DFT results

| crystal | functional | result |
|---|---|---|
| chemisorbed O on 1 ML Co/Cu(111) strained by +3% | PET-MAD (a learned potential) | O adsorption energy at 1/4 ML coverage -4.95 eV; differential O chemisorption energy (1/4 → 1/2 ML) -4.17 eV; differential adsorption energy of oxygen on going from 1/2 to 1 monolayer -3.23 eV; vertical vibrational frequency of oxygen at a coverage of 1/4 monolayer 486 1/cm |
| Al hopping along Si⁰-Si²⁺-O at a rough Si(001)/SiO2 interface (entry 8: Si-Si 2.30 Å, Si-O-Si 132°) at -1.5% strain with charge +2 | PET-MAD (a learned potential) | final-state energy relative to the initial state of the hop -0.851 eV; hopping barrier 1.35 eV |
| the insertion of CHF into H3C-GeH3 | r2SCAN (Psi4) | E(TS) − E(separated reactants) for insertion 18.54 kJ/mol; reaction energy E_rxn -351.48 kJ/mol; singlet–triplet gap of the inserting species 11.75 kJ/mol |
| 2-fold supercell of the Σ5(210) boundary in Ir with H segregated interstitially at positions 1 and 2 | r2SCAN (VASP, on a learned potential's structure, coarse mesh) | segregation energy normalized by the number of defects -0.793 eV |